Simulation summary

At the r²SCAN level, rhombohedral Ga4Zn9Cu10Ni3 (space group #166) shows a volume of 12.3 Å³ per atom.